monoclinic ordered Hf$_{0.6}$Zr$_{0.4}$S$_{1.8}$Te$_{0.2}$ (space group Cm), two-dimensional structure, layer count 1 / r²SCAN+rVV10 / calculated minimum vertical band gap 0.430 eV
monoclinic Sc$_{3}$Hf$_{2}$ZrN$_{6}$ (010) surface (space group C2/m), 9.5-Å-thick slab / r²SCAN / surface energy γ 3.20 J/m2
monoclinic Mg$_{3}$ZnAl (110) surface (space group C2/m), 16.7-Å-thick slab / HISS / electron work function 3.80 eV
hexagonal Ta$_{2}$Fe$_{3}$Co (10-10) surface (space group P6$_{3}$/mmc), 4.1-Å-thick slab / r²SCAN / surface energy γ 2.84 J/m2
monoclinic CsHSe (100) surface (space group P2$_{1}$/m), 9.5-Å-thick slab / PBEsol / ionization energy 4.11 eV
triclinic ordered GeS$_{0.125}$Se$_{0.25}$Te$_{0.625}$ (space group P1), point defect $\mathrm{V_{Te}}^{0}$ (site 3 of 5), 48-atom cell, μ$_{i}$ = μ$_{i}$(pure element) / PBEsol / formation enthalpy 2.34 eV
Sc4Zn (space group I4/mmm), (101) surface, 12.7 Å film / HSE06 (remark: doubtful: it includes the strain energy of another functional's geometry) / surface energy γ 1.46 J/m2
monoclinic NbW$_{2}$S$_{3}$Te$_{3}$ (space group Cm), point defect $\mathrm{N_{S}}$ (site 2 of 3), site fraction 1/9 / r²SCAN+rVV10 / density of states within about 0.4 eV of the Fermi energy 0.363 states/eV per atom
AuCuIn (space group I4mm) / PBEsol / elastic tensor component C$_{33}$ 169.2 GPa / elastic tensor component C$_{44}$ 39.61 GPa / Poisson's ratio (Voigt–Reuss–Hill average) 0.420
trigonal Sr$_{3}$HfV$_{2}$O$_{9}$ (space group P-3m1), point defect $\mathrm{Bi_{V}}$, site fraction 1/4 / r²SCAN / density of states within about 0.4 eV of the Fermi energy 0.110 states/eV per atom / spin polarisation near the Fermi level 94.84 % / total spin moment per cell 2 Bohr magnetons / maximum local spin moment 0.891 Bohr magnetons
Cd2SnO4 (space group Pbam), Pb substituting for Sn, 1 in 4 / HSE06 / calculated max. energy gap near E$_{F}$ 1.827 eV / calculated HOMO-LUMO energy gap ΔE$_{HL}$ 1.827 eV
orthorhombic HfTiZnN (space group Cmcm) / optB86b-vdW (remark: doubtful: it includes the strain energy of another functional's geometry) / ΔH$_{f}$ -1.19 eV atom⁻¹